Computed values

Within r2SCAN, Mg$_{3}$Ag$_{8}$ (C2/m) is found to have a perceptual lightness L* of 94, a redness (a*) of -1, a CIE 1976 b* coordinate of 23 and a chroma in the CIE L*a*b* colour space of 23.